formula	symmetry	system	method	remark	result
Mo(110) (clean surface)	-	C atom (bonded to 3 H and C) of intact adsorbed butanal, coverage 0.89 × 10¹⁴ cm⁻²	r2SCAN ΔSCF on r2SCAN+rVV10 geometries	not checked against measurements	initial-state part of the C 1s shift (relative to C bonded to 3 H and C in gaseous butanal, after adding the adsorbate-free surface's work function) 0.66 eV
bare TiN(100)	-	C atom (bonded to H, C and N; one of 2 alike) of intact adsorbed 1,3-dimethylimidazol-2-ylidene, coverage 0.86 per nm²	r2SCAN ΔSCF on r2SCAN+rVV10 geometries	not checked against measurements	initial-state part of the C 1s shift (relative to C bonded to H, C and N in gaseous IMe, after adding the adsorbate-free surface's work function) 1.16 eV
p(2×2) asymmetric-dimer reconstruction of clean Si(100)	-	C atom (bonded to N and 2 C; one of 2 alike) of intact adsorbed benzotriazole, coverage 0.85 × 10¹⁴ cm⁻²	r2SCAN ΔSCF on r2SCAN+rVV10 geometries	not checked against measurements	initial-state part of the C 1s shift (relative to C bonded to N and 2 C in gaseous benzotriazole, 1.38, 1.40 and 1.41 Å from its heavy neighbours) 2.12 eV
Ru(0001) (clean surface)	-	C atom (bonded to 4 C) of intact adsorbed tBuCOOH, coverage 0.99 × 10¹⁴ cm⁻²	r2SCAN ΔSCF on r2SCAN+rVV10 geometries	not checked against measurements	initial-state part of the C 1s shift (relative to C bonded to 4 C in gaseous tBuCOOH, after adding the adsorbate-free surface's work function) 1.15 eV
Cu(111) (clean surface)	-	C atom (bonded to 3 H and Ga) of intact adsorbed GaMe, coverage 1.14 × 10¹⁴ cm⁻²	r2SCAN ΔSCF on r2SCAN+rVV10 geometries	not checked against measurements	initial-state part of the C 1s shift (relative to C bonded to 3 H and Ga in gaseous GaMe, after adding the adsorbate-free surface's work function) 1.49 eV
(2×2) phase of fcc-site O on Ir(111) at 1/4 ML coverage	-	C atom (bonded to 3 H and N; C-N 1.45 Å; one of 4 alike) of intact adsorbed ZrCp(NMe2)3, coverage 0.98 × 10¹⁴ cm⁻²	r2SCAN ΔSCF on r2SCAN+rVV10 geometries	not checked against measurements	initial-state part of the C 1s shift (relative to C bonded to 3 H and N in gaseous ZrCp(NMe2)3, after adding the adsorbate-free surface's work function) 1.61 eV
ZrO2(-111) (monoclinic, clean surface)	-	C atom (in C5HF6O2; bonded to O and 2 C; one of 2 alike) of reacted hexafluoroacetylacetone (enol) (split into C5HF6O2 (on Zr) and H (on O)), coverage 0.75 × 10¹⁴ cm⁻²	r2SCAN ΔSCF on r2SCAN+rVV10 geometries	not checked against measurements; other products may be lower	initial-state part of the C 1s shift (relative to C bonded to O and 2 C in gaseous Hhfac, 1.31, 1.36 and 1.52 Å from its heavy neighbours) 0.08 eV
bare Co(0001)	-	C atom (in C8H10O2Ru; bonded to 3 C and Ru; one of 2 alike) of the adsorbed product of the step Ru(dmbd)(CO)3 → Ru(dmbd)(CO)2* + CO* (dmbd = 2,3-dimethylbutadiene), coverage 1.19 per nm²	r2SCAN ΔSCF on r2SCAN+rVV10 geometries	not checked against measurements; the product may have lower forms	initial-state part of the C 1s shift (relative to C bonded to 3 C and Ru in gaseous Ru(dmbd)(CO)3, after adding the adsorbate-free surface's work function) 0.56 eV
W(110) (clean surface)	-	C atom (bonded to 3 H and N; one of 8 alike) of intact adsorbed Hf(NMe2)4, coverage 0.88 × 10¹⁴ cm⁻²	r2SCAN ΔSCF on r2SCAN+rVV10 geometries	not checked against measurements; at best metastable, as a reacted form is lower	C 1s BE shift (initial-state only, adsorbate-free surface WF added, vs. C bound to 3 H and N in Hf(NMe2)4 gas) 1.87 eV
hydroxylated monoclinic HfO2(-111) surface (2.3 terminal OH/nm², 2.3 bridging OH/nm²)	-	C atom (in C2F3O2; bonded to 2 O and C) of the adsorbed product of the step OH* + CF3COOH → O2CCF3* + H2O, coverage 0.76 × 10¹⁴ cm⁻²	r2SCAN ΔSCF on r2SCAN+rVV10 geometries	not checked against measurements; the product may have lower forms	ΔBE_initial-state(C 1s) vs. C bonded to 2 O and C in CF3COOH(g) -0.14 eV
dried a-SiO2 slab with a free OH coverage of 1.4 nm⁻² and strained Si exposed at the surface	-	C atom (in C5H9O2; bonded to 2 O and C) of reacted tBuCOOH (split into C5H9O2 (on Si) and H (on O)), coverage 0.69 × 10¹⁴ cm⁻²	r2SCAN ΔSCF on r2SCAN+rVV10 geometries	not checked against measurements; one small patch, and a learned potential made the glass; the surface is metastable, as it has a lower form; other products may be lower	initial-state part of the C 1s shift (relative to C bonded to 2 O and C in gaseous tBuCOOH) 1.14 eV
α-Al2O3	No. 167	defect pair of a vacancy on the O sublattice and a substitutional C impurity at the Al site, charge +1, atom: C with 2 O at 1.34 to 1.35 Å, part of the defect	r2SCAN ΔSCF	such values missed their lab check	C 1s initial-state CLS vs. C_Al (q = +1) -2.85 eV